RbNiFeF7 in P4mm
functional: r2SCAN
total magnetic moment per atom: 0.0 μB per atom

K2NaVF6 in Fm-3m
functional: r2SCAN
remark: the magnetic order is undecided
total magnetic moment per atom: 0.2 μB per atom

CuAuCl4 in P2/c
functional: r2SCAN+D4
total magnetic moment per atom: 0.0 μB per atom

NaMgFeF6 in Pm
functional: r2SCAN+U
total magnetic moment per atom: 0.0 μB per atom

CsCrH2 in I-42d
functional: r2SCAN+rVV10
total magnetic moment per atom: 0.0 μB per atom

Ba3Pb5 in Cmcm
functional: PBE
total magnetic moment per atom: 0.0 μB per atom

Fe4O6·3H2O in P1
functional: r2SCAN+rVV10
total magnetic moment per atom: 0.0 μB per atom

spinel HgAl2Se4
functional: r2SCAN+rVV10
total magnetic moment per atom: 0.0 μB per atom

SnCl2 in Pmn21
functional: r2SCAN+rVV10
total magnetic moment per atom: 0.0 μB per atom

BeZnB6 in R-3m
functional: PBE
total magnetic moment per atom: 0.0 μB per atom

Sr2SnTe3 in Pmn2_1
functional: r2SCAN+rVV10
total magnetic moment per atom: 0.0 μB per atom

Cs2CuSb in Cmcm
functional: HSEsol
total magnetic moment per atom: 0.0 μB per atom

Cu2MnFeS4 in Cm
functional: r2SCAN
total magnetic moment per atom: 0.0 μB per atom

BaRh2GeSb in I4mm
functional: r2SCAN
total magnetic moment per atom: 0.0 μB per atom

HgFe2Se4 in I-42m
functional: r2SCAN+rVV10
remark: the magnetic order is undecided
total magnetic moment per atom: 0.0 μB per atom

arsenic(III) oxide in R3c
functional: HSE06+D3
total magnetic moment per atom: 0.0 μB per atom

Li3Cu3O4 in Cmmm
functional: r2SCAN
total magnetic moment per atom: 0.0 μB per atom

LaNi3Cu2Ge3 in Cmcm
functional: r2SCAN
total magnetic moment per atom: 0.0 μB per atom

cotunnite-type strontium hydride
functional: HSE06
total magnetic moment per atom: 0.0 μB per atom

rubidium tetrafluoroaluminate in Cmcm
functional: r2SCAN
total magnetic moment per atom: 0.0 μB per atom

Ba3Au in P3112
functional: r2SCAN
total magnetic moment per atom: 0.0 μB per atom

MnHfTaO6 in P4_2nm
functional: PBE
total magnetic moment per atom: 0.0 μB per atom

thallium(I) orthovanadate in I-42m
functional: r2SCAN
total magnetic moment per atom: 0.0 μB per atom

TaOI2 in C2/m
functional: r2SCAN+D4
total magnetic moment per atom: 0.0 μB per atom

CsIF in I4/mmm
functional: r2SCAN
total magnetic moment per atom: 0.0 μB per atom

NaIr3B2 in P6/mmm
functional: r2SCAN
total magnetic moment per atom: 0.0 μB per atom

Pd3Te2 in Cmcm
functional: r2SCAN
total magnetic moment per atom: 0.0 μB per atom

(N3S4)(HSO4) in P1
functional: r2SCAN+D4
total magnetic moment per atom: 0.0 μB per atom

CuBS2 in P-4m2
functional: r2SCANh
total magnetic moment per atom: 0.0 μB per atom

NaAgCl3 in Cc
functional: HSEsol
total magnetic moment per atom: 0.0 μB per atom

LuHfO3F in P-1
functional: HSE06
total magnetic moment per atom: 0.0 μB per atom

CaZn2As2 in P-3m1
functional: r2SCAN+rVV10
total magnetic moment per atom: 0.0 μB per atom